layer of adsorbed N(CH3)2 on silicon-terminated CoSi2 (111), 1.12 nm² cell
functional: r2SCAN+rVV10//rev-vdW-DF2
remark: not checked against measurements; the surface itself rearranges; the thin slab's top layer has slid
mean formation energy per adsorbate at 6.3 per nm², referenced to CH4(g), NH3(g) and H2(g): 1.92 eV

adsorbed N atoms on the Ni-terminated δ-Ni2Si(100) facet (b < a < c setting), 1.05 nm² cell
functional: RPBE//rev-vdW-DF2
remark: not checked against measurements; the surface itself rearranges; at best metastable in rev-vdW-DF2; may be far too high, as forms that rebuild the surface were set aside
mean formation energy per adsorbate at 11.5 per nm², against N2(g): 1.16 eV

Si-terminated C49-TiSi2(021) (lattice parameters a < c < b) covered with atomic titanium, 1.36 nm² cell
functional: r2SCAN+rVV10//rev-vdW-DF2
remark: not checked against measurements; the surface itself rearranges
adsorbate formation energy averaged over the layer, 5.2 nm⁻², taking Ti(s) as the zero of energy for Ti: -0.27 eV

adlayer of MoCp on Mo/Si-terminated tetragonal MoSi2(110), 1.61 nm² cell
functional: RPBE//rev-vdW-DF2
remark: not checked against measurements; lies above a mixture of thinner and denser layers in rev-vdW-DF2
average formation energy per adsorbate at a coverage of 1.2 nm⁻², relative to bulk Mo and gas-phase CH4 and H2: 6.19 eV
average formation energy per adsorbate at a coverage of 3.1 nm⁻², relative to bulk Mo and gas-phase CH4 and H2: 6.53 eV